Simulation summary

Compound & Space group & Case & Theory & Remark & Result \\
\hline
MnAsSe & P21/c & - & PET-OMat-S (machine-learned potential) & - & volume 17 Å³/atom \\
Co2Si & Pnma & Sn substituting for Co (site 1 of 2), 1 in 16 & MS0 & doubtful: it includes the strain energy of another functional's geometry & substitution energy 2.4 eV \\
V$_3$Mo intermetallic & No. 71 & (0 1 0) surface plane, film 12.8 angstroms in thickness & SOGGA & - & work function 4.8 eV \\
La$_2$Pd$_3$InSn$_4$ intermetallic & No. 115 & neutral point defect In$_{\mathrm{Sn}}$ (site 1 of 3), 30-atom supercell, elemental reference states & PET-MAD-S 1.6 (machine-learned potential) & - & formation energy 0.0 eV \\
Ta$_5$Nb$_2$Ni$_6$ intermetallic & No. 166 & (10$\bar{1}$1) surface plane, film 12.5 angstroms in thickness & HSE & - & theoretical band gap 0.0 eV \\
aluminum indium oxide AlIn$_3$O$_6$ & No. 44 & - & HSE & - & volume 13 Å³/atom \\
yttrium nickel germanide YNi$_6$Ge$_6$ & No. 162 & neutral point defect V$_{\mathrm{Ni}}$, 39-atom host supercell & r²SCAN & - & mean outward shift of the defect site's first shell of neighbours -0.042 Å; largest shift of a host atom 0.108 Å \\
calcium cobalt antimonide CaCoSb$_2$ & - & (101) surface slab, film thickness ~8 Å, plane indexed on the ordered lattice, Sn replacing the outermost Sb atoms & GGA-PBEsol & - & density of states within about 0.2 eV of the Fermi level 0.614 states/eV per atom \\